Calculated properties

We ran MACE-MPA-0 (machine-learned potential) on AgPS2 in P4mm, No. 99 and found that its ΔE_f is 0.01 eV atom⁻¹.
When Hf3InO in Cmcm, No. 63 is calculated with PBEsol, the ΔE_f is -1.18 eV atom⁻¹.
When μ-Nb6Co7 in R-3m, No. 166 (under an applied pressure of 15 GPa) is calculated with PET-OMat-S (machine-learned potential), the V/N is 12.9 Å3/atom.
When Nb5VCoAu in Pmm2, No. 25 is calculated with r²SCAN, the V/N is 16.4 Å3/atom.